First-principles data

H2 adsorbed on Si-terminated Mo3Si(110) precovered with 14.8 O per nm², 1.35 nm² cell
functional: optB88-vdW//rev-vdW-DF2
remark: the same calculation in rev-vdW-DF2 missed its lab check on clean surfaces; the surface itself rearranges; the layer rearranges into a lower form than its reference; it binds differently on the clean surface
weakening of adsorption relative to the clean surface (positive if weaker): 0.23 eV